Calculated properties

BaSbF₆ (001) in C2/m, No. 12 (outermost layer Ba, subsurface F and, on the other side, outermost layer F, subsurface 2 F) was studied in r2SCAN meta-GGA, where its mean surface energy equals 0.060 J/m² and its mean tensile surface stress averaged over directions equals 0.2 N/m.

A boron-site vacancy in β-SnB₄O₇ (site 4b at 0.25 0.82 0.91) was studied in r²SCAN with HSE06 band edges (remark: further charges may be stable), where its unpaired electrons (charge 0) equals 1, its unpaired electrons (charge -1) equals 2, its unpaired electrons (charge -2) equals 1 and its unpaired electrons (charge -3) equals 0.00.

CuSbS₂ in Pnma, No. 62 was studied in r²SCAN+rVV10, where its exfoliation energy equals 23.8 meV/Å², its exfoliation energy equals 71 meV/atom and its exfoliation energy from a better stacking equals 28.8 meV/Å².

Within r²SCAN+U, a random solid solution of V₀.₇₅Ti₂.₂₅O₅ in P-1, No. 2 is found to have a mean sizes of spin moments in atomic spheres (Ti) of 0.32 μB and a mean sizes of spin moments in atomic spheres (V) of 1.76 μB.

A sulfur–barium defect pair (S(O)–Ba(Hf)) in m-HfO₂ was studied in r2SCAN meta-GGA (remark: Ba_Hf–S_O(+4) may not be converged), where its transition level above valence band (+4/+2) equals 0.89 eV.

Within r²SCAN+rVV10, NpRb₂I₆ in R-3, No. 148 is found to have a magnetic moment of 0.00 μB/atom.

Within HSE06 hybrid DFT, Sn on As's site in AgSnO(AsO4) in C2/c (remark: further charges may be stable) is found to have a transition level above valence band (0/-1) of 0.69 eV and a transition level below conduction band (0/-1) of 1.60 eV.

Within r2SCAN meta-GGA, F on O's site next to a vacancy of In in bixbyite In2O3 in Ia-3 is found to have a binding energy (positive if they attract) (F_O(+1) + v_In(-3) → F_O–v_In(-2)) of 1.72 eV.

Bi₂Mg₂Ba (103) in I4/mmm, No. 139 (outermost layer Mg, subsurface Bi) was studied in r²SCAN+rVV10, where its outer atoms move out from slab middle (Mg) equals -0.11 Å.

Pd₂NdO₄ in I4₁/a, No. 88 was studied in r2SCAN meta-GGA, where its formation energy equals -1.75 eV/atom.

Within r2SCAN meta-GGA, Ni₇Fe (110) in Fm-3m, No. 225 (outermost layer half a plane of Ni, subsurface FeNi₃) is found to have a moment within spheres of topmost atoms (Ni) of 0.88 μB and a moment within spheres of topmost atoms (Fe) of 3.27 μB.

Within r2SCAN meta-GGA, Cu3AsSe4 in I-42m is found to have a volume of 21.4 Å³/atom.